Computed values

Zr3TiSe2Te6 (space group P2/m), 2D form, 2-layer; HSE06+D3(BJ); density of states N(E) averaged over approximately EF ± 0.2 eV: 0.130 states/eV per atom
1T-PtS2, substitutional Bi on the Pt site (Bi_Pt), 1 in every 9 substituted; r²SCAN+rVV10; length of lattice vector a: 3.576 Å; c: 5.332 Å; average nearest-neighbor distance at the 6-coordinate dopant site: 2.674 Å; ΔV_atom/V_atom: 5.529 %